Calculated properties

YAgTe2 (space group P-421m), (100) surface, 13.8 Å film by DFT-PBEsol -> nearest-neighbor distance averaged over all atoms 2.816 Å, height difference between the highest and lowest nuclei in the film 13.89 Å, closest atom–atom distance 2.684 Å
Ni2In3, (0001) film, about 10 Å thick, with Al for the outermost In by DFT-PBEsol -> nearest-neighbor distance averaged over all atoms 2.512 Å, z_max − z_min of the atomic positions 8.406 Å, distance from a substituted site to the nearest host atom in the film 2.385 Å
MoNi3 (space group Pmmn), (100) surface, 6.3 Å thick layer by DFT-PBEsol -> nearest-neighbor distance averaged over all atoms 2.458 Å, height difference between the highest and lowest nuclei in the film 4.118 Å, closest atom–atom distance 2.442 Å
ZrNbCN (space group R3m), (11-20) surface, 4.8 Å thick layer by DFT-PBEsol -> nearest-neighbor distance averaged over all atoms 2.151 Å, height difference between the highest and lowest nuclei in the film 3.243 Å, closest atom–atom distance 2.088 Å
lead hafnium oxide (PbHfO3) (space group Pnma), (001) surface, 5.8 Å thick layer by DFT-PBEsol -> nearest-neighbor distance averaged over all atoms 2.048 Å, height difference between the highest and lowest nuclei in the film 4.560 Å, closest atom–atom distance 1.930 Å
bismuth oxytelluride (Bi2O2Te) (space group I4/mmm), (101) surface, 7.6 Å thick layer by DFT-PBEsol -> nearest-neighbor distance averaged over all atoms 2.362 Å, height difference between the highest and lowest nuclei in the film 5.866 Å, closest atom–atom distance 2.164 Å
WCr2Si6 (space group C222), (001) surface, 19.2 Å thick layer by DFT-PBEsol (remark: doubtful) -> nearest-neighbor distance averaged over all atoms 2.440 Å, height difference between the highest and lowest nuclei in the film 17.27 Å, closest atom–atom distance 2.339 Å
GeSiO4 (space group Pmn21), (100) surface, 7.0 Å thick layer by DFT-PBEsol -> nearest-neighbor distance averaged over all atoms 1.762 Å, height difference between the highest and lowest nuclei in the film 6.122 Å, closest atom–atom distance 1.651 Å
FeIr3 (space group Pm-3m), (111) surface, 8.7 Å film by DFT-PBEsol (remark: doubtful) -> nearest-neighbor distance averaged over all atoms 2.569 Å, height difference between the highest and lowest nuclei in the film 6.413 Å, closest atom–atom distance 2.553 Å
Co6Pd (space group C2/m), (100) surface, 12.6 Å thick layer by DFT-PBE -> nearest-neighbor distance averaged over all atoms 2.447 Å, height difference between the highest and lowest nuclei in the film 11.86 Å, closest atom–atom distance 2.359 Å
Al4P3As (space group Cm), (010) surface, 5.9 Å thick layer by DFT-PBEsol -> nearest-neighbor distance averaged over all atoms 2.355 Å, height difference between the highest and lowest nuclei in the film 4.476 Å, closest atom–atom distance 2.320 Å
Al2NP (space group P3m1), (11-20) surface, 8.7 Å thick layer by DFT-PBE -> nearest-neighbor distance averaged over all atoms 1.988 Å, height difference between the highest and lowest nuclei in the film 8.070 Å, closest atom–atom distance 1.813 Å
Ge3C (space group P3m1), (11-20) surface, 7.2 Å thick layer by DFT (LDA) -> nearest-neighbor distance averaged over all atoms 2.107 Å, height difference between the highest and lowest nuclei in the film 6.985 Å, closest atom–atom distance 1.862 Å
Mg2Zn3Te5 (space group Imm2), (100) surface, 6.6 Å film by DFT-PBEsol -> nearest-neighbor distance averaged over all atoms 2.628 Å, height difference between the highest and lowest nuclei in the film 4.831 Å, closest atom–atom distance 2.569 Å
In2GaSe2S (space group Cm), sheet, 1 layer by PBE+D3(BJ) -> nearest-neighbor distance averaged over all atoms 2.532 Å, z_max − z_min of the atomic positions 5.290 Å, a-axis lattice constant 3.878 Å, lattice parameter b 20.17 Å
Y3BiO4Cl4, sheet by DFT-PBEsol -> nearest-neighbor distance averaged over all atoms 2.481 Å, z_max − z_min of the atomic positions 5.251 Å, a-axis lattice constant 5.321 Å, mean nearest-neighbour (NN) distance of bismuth for a coordination number of 4 2.264 Å, mean nearest-neighbour (NN) distance of yttrium for a coordination number of 4 2.207 Å